Simulation summary

PBEsol gives MoNiAl2 (space group Fm-3m) (remark: without LO-TO splitting) a top optical phonon of 329 cm-1. r²SCAN gives tetragonal GaIn2Zr (space group I4/mmm) (P = 1 GPa) (remark: without LO-TO splitting) a top optical phonon of 194 cm-1.